Simulation summary

compound & system & theory & remark & result & measured \\
\hline
Cr$_{3}$Si contact to Si(111), with In segregated at the interface & - & r²SCAN with HSE06 band edges & this method failed its lab check & electron barrier 0.37 eV; hole barrier 0.74 eV & - \\
Pmc21 AlInN2(010) [wurtzite (10-10)] on C2/c YNbO4(010) & - & r²SCAN+rVV10 with HSE06 band edges & - & valence offset (film less substrate) 2.40 eV; conduction offset (film less substrate) -0.27 eV & - \\
GeSe monolayer in contact with Cd(0001) & - & r²SCAN+rVV10 & - & unrelaxed work of separation 0.540 J/m²; spacing 3.189 Å; work function of the contact 3.899 eV; change of vacuum level on adding the sheet 0.160 eV & - \\
rhombohedral Bi(0001)/orthorhombic W$_{2}$C(010) interface & - & r²SCAN+rVV10 & - & work of separation 2.07 J/m²; shortest distance across 2.52 Å; contact potential -0.48 eV & - \\
Pt$_{7}$Cu contact to InAlAs$_{2}$(110) & - & r²SCAN with HSE06 band edges & this method failed its lab check & electron barrier 0.43 eV; hole barrier 0.93 eV & - \\
P63mc CdS(11-20) on I-42m Cu2ZnSiTe4(110) & - & r²SCAN+rVV10 with HSE06 band edges & - & valence offset (film less substrate) -1.26 eV; conduction offset (film less substrate) 0.06 eV & - \\
cubic ZrN(100)/tetragonal CdGeAs$_{2}$(110) interface & - & r²SCAN+rVV10 & this method failed a lab check: work of separation & work of separation 1.43 J/m² & - \\
P63/mmc Sm(0001) on P63/mcm Mn5Ge3(0001) & - & r²SCAN+rVV10 & - & work of separation 2.63 J/m²; shortest distance across 2.86 Å; contact potential -0.32 eV & - \\
I-42m Cu2WS4(001) on I-42m NiSi3P4(100) & - & r²SCAN+rVV10 & - & work of separation 0.08 J/m²; shortest distance across 3.21 Å; interface dipole -0.11 eV & - \\
Heusler Co$_{2}$FeSi(100)/AlB2-type YSi$_{2}$(10$\bar{1}$0) interface & - & r²SCAN+rVV10 & - & work of separation 5.40 J/m²; shortest distance across 2.31 Å; contact potential -0.29 eV & - \\
Pm-3m CsPbF3(100) on I-42d CdSiAs2(110) & - & r²SCAN+rVV10 & - & work of separation 0.50 J/m²; shortest distance across 1.65 Å; interface dipole -1.69 eV & - \\
Nb$_{6}$C$_{5}$ contact to InP(110) & - & r²SCAN & - & interface energy 1.35 J/m² & - \\
hexagonal Nd(0001) contact to orthorhombic AlTaO$_{4}$(010) & - & r²SCAN+rVV10 with HSE06 band edges & this method failed a lab check: a barrier's change between two metals on one substrate; 4f levels left out & electron barrier 0.33 eV; hole barrier 4.65 eV & - \\
cubic K$_{2}$Pt(110)/monoclinic Y$_{2}$MoO$_{6}$(010) interface & - & r²SCAN+rVV10 & - & work of separation 0.76 J/m²; shortest distance across 2.52 Å; interface dipole -1.94 eV & - \\
tetragonal Ga$_{2}$AsP(001) [zincblende (100)]/tetragonal ZnGeP$_{2}$(100), fit 4 & - & r²SCAN+rVV10 with dielectric-dependent hybrid r²SCAN band edges & not checked against measurements & valence offset (film less substrate) 0.15 eV; conduction offset (film less substrate) 0.12 eV & - \\
B2 TiRe(100) contact to cubic CoO(100) & - & r²SCAN+rVV10 with HSE06 band edges & this method failed a lab check: a barrier's change between two metals on one substrate & electron barrier 2.07 eV; hole barrier 1.54 eV & - \\
cubic C(110)/triclinic In$_{4}$Sn$_{3}$O$_{12}$(001) interface & - & r²SCAN+rVV10 & - & shortest distance across 1.38 Å & - \\
cubic MgSe$_{2}$(100)/trigonal SrMg$_{2}$Sb$_{2}$(10$\bar{1}$1) interface & - & r²SCAN+rVV10 & - & work of separation 0.66 J/m²; shortest distance across 2.58 Å; interface dipole 1.12 eV & - \\
VH$_{2}$ contact to InP(001) & - & r²SCAN & - & interface energy 0.73 J/m² & - \\
Pd substituting for W at the WSi$_{2}$(110)/Si(111) interface & incorporated dose: 0.49x10^14 at/cm2 & r²SCAN & another sort of site lies lower; an idealized interface; this method failed its lab check & shift of the electron barrier (doped less clean) -0.03 eV & - \\
Sr on ZnTe(110) & - & r²SCAN & - & interface energy -3.81 J/m² & - \\
rhombohedral Ga$_{2}$O$_{3}$(0001)/zinc-blende AlSb(111)B interface & - & r²SCAN+rVV10 & - & work of separation 1.88 J/m²; shortest distance across 1.77 Å; interface dipole -0.51 eV & - \\
hexagonal C(0001) contact to monoclinic SrGa$_{4}$O$_{7}$(110) & - & r²SCAN+rVV10 with HSE06 band edges & this method failed a lab check: a barrier's change between two metals on one substrate & electron barrier 1.77 eV; hole barrier 2.61 eV & - \\
Co contact to InP(001) & - & r²SCAN with HSE06 band edges & this method failed a lab check: a barrier's change between two contacts on one III–V crystal; this method failed a lab check: a barrier's change between two nitrides or other such compounds on Si or Ge & electron barrier 0.42 eV; hole barrier 0.92 eV & Co on InP: Schottky barrier for electrons = 0.46 eV ((100) face, 300 K, n-type, chemically etched surface, I-V), Schottky barrier for holes = 0.87 eV ((100) face, 300 K, p-type, chemically etched surface, C-V) \\